Computed values

r2SCAN meta-GGA predicts that a sheet of tantalum disulfide (TaS2) has an E_vac − E_F of 6.06 eV.
r2SCAN meta-GGA predicts that a sheet of ZrSnSe4 (+1% uniaxial strain in its plane, at right angles to a shortest lattice vector) has an E_vac − E_F of 6.07 eV.
DFT-LDA predicts that a sheet of iron(II) sulfide (FeS) (-0.75% uniaxial strain in its plane, at right angles to a shortest lattice vector) has an E_vac − E_F of 5.05 eV.
DFT (PBE) gives a sheet of niobium diselenide (NbSe2) (+1% uniaxial strain along a shortest lattice vector) an E_vac − E_F of 4.90 eV.
DFT (PBEsol) predicts that a sheet of vanadium diselenide (VSe2) (+3% uniaxial strain along a shortest lattice vector) has an E_vac − E_F of 5.11 eV.
DFT (PBE) predicts that a sheet of Ge1 Pb1 S2 Se2 has an E_vac − E_F of 5.87 eV.
DFT (PBE) gives a sheet of Pt1 S2 Te2 Zr1 (remark: doubtful) an E_vac − E_F of 4.38 eV.
r2SCAN+SOC gives a sheet of Mo1 Re1 S4 (+1.5% biaxial strain in its plane) an E_vac − E_F of 4.48 eV.
HSE03 gives a sheet of Hf1 Se1 Te1 (on the lattice of MoSeTe) (remark: doubtful: this k-mesh is coarse for a metal) an E_vac − E_F of 4.56 eV.
SCAN predicts that a sheet of Cd4S2SeTe (remark: doubtful) has an E_vac − E_F of 4.50 eV.
DFT-LDA predicts that a sheet of molybdenum disulfide (MoS2) (remark: doubtful) has an E_vac − E_F of 5.28 eV.
DFT (PBE) predicts that a sheet of S10 Ta4 W1 has an E_vac − E_F of 5.83 eV.